First-principles data

CsTi₃O(PO₄)(P₂O₇)₂ in Cm, monoclinic by r²SCAN -> bulk modulus B 96 GPa
C₄H₉CuNO₃ in P2₁/c, monoclinic by r2SCAN+rVV10 -> bulk modulus B 20 GPa
Ir₃B₂ in Imma, orthorhombic by r²SCAN -> bulk modulus B 315 GPa
Pr21Fe8C12Bi7 in Fm-3m by r²SCAN -> bulk modulus B 67 GPa